HSE06 hybrid DFT gives Ba4Ir3LuO12 in R-3m a largest unsigned sphere-projected magnetic moment among iridium sites of 0.62 μ_B and a largest unsigned sphere-projected magnetic moment among oxygen sites of 0.11 μ_B.
r2SCAN meta-GGA predicts that Mg2Sc in I41/amd has a worst-axis ρ0λ of 41.1 ×10⁻¹⁶ Ω m².
r2SCAN meta-GGA gives Ac2O2S in P-3m1 a nearest-neighbour Ac–O distance of 2.50 Å and a nearest-neighbour Ac–S distance of 3.16 Å.
r2SCAN+rVV10 predicts that Ba2PaBr8 in C2/m has a ΔHf of -2.05 eV/atom.